Simulation summary

gamma-B3BiO6, V_B center, at (0.32, 0.66, 0.79), Wyckoff 4e, for the growth condition that minimizes the defect's E_f | r²SCAN with HSE06 band edges | formation energy with Fermi level at valence band top (charge +3) 2.21 eV | formation energy with Fermi level at valence band top (charge +2) 3.00 eV | formation energy with Fermi level at valence band top (charge +1) 3.75 eV | formation energy with Fermi level at valence band top (charge 0) 5.24 eV | formation energy with Fermi level at valence band top (charge -2) 8.41 eV | formation energy with Fermi level at valence band top (charge -3) 9.97 eV
AgAl2CuS4(1 0 3) slab [I-42m, no. 121], outermost layer a half layer of Ag, subsurface S | r2SCAN meta-GGA | empty surface states below conduction bottom 0.20 eV | tensile surface stress averaged over directions 0.6 N/m